{"formula": "fifth transition state in the aqueous cleavage of the Ti-O bond of TiF3-OSi(OH)3 (a cluster model of a silicate of Ti) by H2O2 (keeping its O-O bond)", "case": "3 further explicit waters, etchant at 1 mol/L, a path on which the metal first binds the new group; at this point: Ti-O breaks", "xc": "ωB97M-V/SMD//B3LYP-D4", "Wiberg bond order between the central Ti and the leaving O": 0.08, "IAO charge on the central Ti atom [e]": 1.53, "IAO partial charge of the leaving oxygen atom [e]": -0.88}
{"formula": "fourth transition state in the aqueous cleavage of the Ti-O bond of Ti(OSiH3)2(OH)-OSiH3 (a cluster model of a silicate of Ti) by H2O2 (keeping its O-O bond)", "case": "3 further explicit waters, etchant at 1 mol/L, a path on which the metal first binds the new group; at this point: H transfer", "xc": "ωB97M-V/SMD//B3LYP-D4", "Wiberg bond order between the central Ti and the leaving O": 0.82, "IAO charge on the central Ti atom [e]": 1.44, "IAO partial charge of the leaving oxygen atom [e]": -0.91}
{"formula": "the second transition state in the aqueous cleavage of the Ti-O bond of Ti(OSiH3)2(OH)-OSiH3 (a cluster model of a silicate of Ti) by HF", "case": "3 further explicit waters, etchant at 1 mol/L, a path on which the metal first binds the new group; at this point: H transfer", "xc": "ωB97M-V/SMD//B3LYP-D4", "Wiberg bond order between the central Ti and the leaving O": 0.42, "IAO charge on the central Ti atom [e]": 1.56, "IAO partial charge of the leaving oxygen atom [e]": -0.92}
{"formula": "first transition state in the aqueous cleavage of the Ti-O bond of Ti(OH)3-OSi(OH)3 (a cluster model of a silicate of Ti) by H2O2 (keeping its O-O bond)", "case": "3 further explicit waters, etchant at 1 mol/L, a path on which the metal first binds the new group; at this point: Ti-O forms", "xc": "ωB97M-V/SMD//B3LYP-D4", "Wiberg bond order between the central Ti and the leaving O": 0.92, "Wiberg bond order (WBO) of the forming titanium–oxygen bond": 0.07}